DFT results

[r2SCAN] EuAuIn4 (space group Cmcm, No. 63): density = 8.98 g/cm³, energy above competing phases = -4 meV/atom, cohesive energy = 3.02 eV/atom, states at Fermi level = 0.33 per eV per atom
[PBE] Ti2CoAs2 (space group Pn-3m): density = 6.09 g/cm³, energy above competing phases = 302 meV/atom, cohesive energy = 4.88 eV/atom, states at Fermi level = 0.36 per eV per atom
[r2SCAN] K4Au5Sn (space group C2/m, No. 12), non-spin-polarized: density = 7.24 g/cm³, cohesive energy = 2.72 eV/atom, states at Fermi level = 0.28 per eV per atom
[PBE] U2Ga2Te (space group R-3m, No. 166): density = 10.03 g/cm³, energy above competing phases = 103 meV/atom, cohesive energy = 4.29 eV/atom, states at Fermi level = 1.41 per eV per atom
[r2SCAN] NbMn2Sb3 (space group P63/mcm, No. 193): density = 7.08 g/cm³, energy above competing phases = 77 meV/atom, cohesive energy = 3.62 eV/atom, states at Fermi level = 0.46 per eV per atom
[PBE] RbGdO2 (space group Fd-3m, No. 227): density = 6.44 g/cm³, energy above competing phases = 75 meV/atom, cohesive energy = 5.22 eV/atom
[r2SCAN+rVV10] Th2Te5 (space group P42/nmc, No. 137): density = 8.51 g/cm³, energy above competing phases = 17 meV/atom, cohesive energy = 4.88 eV/atom, states at Fermi level = 0.14 per eV per atom
[r2SCAN] Mn4Pt5Ga2 (space group P4mm, No. 99): density = 12.96 g/cm³, energy above competing phases = 80 meV/atom, cohesive energy = 4.92 eV/atom, states at Fermi level = 0.23 per eV per atom